rhombohedral Ag5Cu3 in No. 166, Mg-for-Ag substitution (site 2 of 3), sublattice concentration 1/20 | DFT-r2SCAN | density of electronic states g(E) within roughly 0.4 eV on either side of the Fermi level: 0.268 states/eV per atom
Li2O in Fm-3m, Be substituting for Li, 1 in 32 | DFT (LDA) (remark: doubtful) | substitution energy: 2.54 eV
tetragonal Fe2NiPd in No. 139, (100) surface, d_slab = 7.2 Å | rMS-RPBEl (remark: doubtful: it includes the strain energy of another functional's geometry) | specific surface energy: 2.15 J/m^2
Sr2MgSn in Fm-3m, (110) surface, 11.3 Å film | rev-vdW-DF2 | calculated Eg: 0.00 eV
Li2WPd9 in P4/mmm | TASK | calculated Eg: 0.00 eV
Ta2NbW2Mo4 in C2/m, (100) surface, 12.8 Å film | DFT-PBEsol | specific surface energy: 3.57 J/m^2
cubic GePdTe in No. 198, neutral Pd monovacancy, 24-atom host supercell, chemical potentials taken from the elemental phases | PET-OMat-S (machine-learned potential) | ΔEf: 1.79 eV
tetragonal Nb2Si2W in No. 127, (100) surface, d_slab = 9.8 Å | DFT-HSE06 | work function Φ: 4.45 eV
Nb2Ru6B in Fm-3m, (111) surface, 18.2 Å film | DFT-r2SCAN | density of electronic states g(E) within roughly 0.2 eV on either side of the Fermi level: 0.821 states/eV per atom
Ba3InSe4Cl in I4/mcm, Sn substituting for In, 1 in 4 | DFT-HSE06 | calculated maximum gap around the Fermi energy: 1.790 eV | calculated energy of the lowest unoccupied state relative to the highest occupied state: 0.550 eV | total spin magnetic moment of the cell: 1 Bohr magnetons | maximum spin magnetic moment on a single atom: 0.190 Bohr magnetons
orthorhombic Cd5S3Te2 in No. 44, (100) surface, d_slab = 4.3 Å | HISS | calculated minimum direct band gap: 3.311 eV
Co2AlSi in P4/mmm, (110) surface, 7.6 Å film | DFT-HSE06 | work function Φ: 5.11 eV
orthorhombic CNSiTi4 in No. 36 | DFT-PBEsol | density of electronic states g(E) within roughly 0.4 eV on either side of the Fermi level: 0.461 states/eV per atom | mixing energy relative to Ti4SiN2 and Ti4SiC2 in the Cmcm structure: -14.97 meV per atom
Y2AgSe in Cmcm, (001) surface, 4.1 Å film | MS-PBEl (remark: doubtful: it includes the strain energy of another functional's geometry) | specific surface energy: 0.97 J/m^2
TiCu2 in P63/mmc | DFT-PBEsol | density of electronic states g(E) within roughly 0.4 eV on either side of the Fermi level: 1.041 states/eV per atom | DOS spin polarization near EF: 25.32 % | maximum spin magnetic moment on a single atom: 0.967 Bohr magnetons
monoclinic La3Ni4Si2 in No. 12, (010) surface, d_slab = 8.0 Å | r2SCAN+rVV10 | specific surface energy: 1.62 J/m^2